First-principles data

DFT (r2SCAN) predicts that a dilute Ba solute in Nb6Zn7 [R-3m] (remark: it replaces Nb; with a chemical potential of -0.09 eV for the replaced atom) has a heat of solution with respect to the pure elemental solute of 3.53 eV.
DFT (r2SCAN) predicts that CaSnO3(121) surface [Imma, no. 74] (top layer 2 O, then O) has an offset of occupied surface levels above the VB edge of 0.44 eV, an E_CBM − ESS (lowest unoccupied surface state) of 0.40 eV and an average surface stress (fxx + fyy)/2 (positive in tension) of 1.4 N/m.
hybrid DFT (HSE06) gives N on O's site in InGaZnO4 [P2/m] (an ordered alloy) an acceptor level (0/1-) above Ev of 2.12 eV and an acceptor level (0/1-) below Ec of 0.86 eV.
r2SCAN with HSE06 band edges predicts that substitutional Al on the Mg site in triclinic Mg2V2O7 (site 2i at 0.01 0.29 0.08) (remark: further charges may be stable) has an E_ZPL (hole capture, initial charge 0) of 3.20 eV, a reorganisation energy λ for hole capture by a centre of charge 0 of 0.96 eV, an average vibrational quantum for hole capture by a center of charge 0 of 81 meV, a HR factor S, lower limit (h⁺ capture, charge state 0) of 11.9, a classical NMP hole-capture barrier (initial charge state 0) of 1.31 eV and an emission peak energy for radiative hole capture in charge state 0 of 2.24 eV.
hybrid DFT (HSE06) gives Mg interstitial migration in β-Si3N4 (2+ charge state) (remark: this method missed its lab check) a ΔEm ([0 0 1] direction) of 0.10 eV.
r2SCAN with HSE06 band edges gives Se vacancy in CoPSe [Pbca] a ZPL (e⁻ capture at q = +1) of 0.83 eV, a relaxation energy for electron capture in charge state +1 of 0.24 eV, a mean phonon energy ħω for electron capture at q = +1 of 16 meV, a lower limit of the Huang-Rhys parameter for electron capture at q = +1 of 14.9, a classical electron capture barrier for charge state +1 of 0.35 eV and an emission maximum assuming radiative electron capture by a center of charge +1 of 0.59 eV.
r2SCAN with HSE06 band edges gives substitutional Eu on the Al site in Al7BN8 [Cm, no. 8] (site 4b at 0.34 0.24 0.17) an acceptor level (0/1-) above Ev of 2.80 eV and an acceptor level (0/1-) below Ec of 2.29 eV.
DD-RSH-CAM gives substitutional Si on the Ga site in CdGaON [Pca21, no. 29] a donor level (1+/0) above Ev of 2.06 eV and a donor level (1+/0) below Ec of 0.02 eV.
DFT (r2SCAN) gives ZrCo2Si2(103) surface [I4/mmm, no. 139] (top layer Co, then Si) a shift of the outer Co atoms toward the vacuum, relative to the slab midplane of -0.24 Å.
r2SCAN with HSE06 band edges predicts that a S-on-F antisite defect in NdSF [P4/nmm, no. 129] (in the growth that favours it most) (remark: further charges may be stable) has a formation energy E_f of the defect with charge +1 for a Fermi level at the top of the valence band of 0.99 eV and a formation energy E_f of the defect with charge -1 for a Fermi level at the top of the valence band of 2.85 eV.
DFT (r2SCAN) gives Ba3BiRuIrO9(010) surface [Cc, no. 9] (top layer half a plane of Ba2Bi2O2, then 4 O) a local moment on the ruthenium atoms nearest the surface of 1.36 μ_B.
DFT (r2SCAN) gives Sb3O4Cl(110) surface [P2/c, no. 13] (top layer Sb, then O) a shift of the outer Sb atoms toward the vacuum, relative to the slab midplane of -0.35 Å.
r2SCAN+rVV10 predicts that wurtzite CdS [P63mc, no. 186] has an E_form of -0.8 eV atom⁻¹. Experiment gives it a formation enthalpy of -161.9 kJ/mol (hexagonal).
DFT (r2SCAN) gives Gd3RuO7 [Cmc21, no. 36] a Ru–O nearest-neighbor distance of 1.91 Å and a Gd–O nearest-neighbor distance of 2.25 Å.
DFT (r2SCAN) gives LaOs2Si2(103) surface [I4/mmm, no. 139] (top layer Os, then Si) a workfunction of 4.0 eV.
r2SCAN+rVV10 gives the (110) facet of borcarite (Ca4Mg[B4O6(OH)6](CO3)2) (top layer O, then H, from the bulk band edges) an ionization potential of 6.1 eV.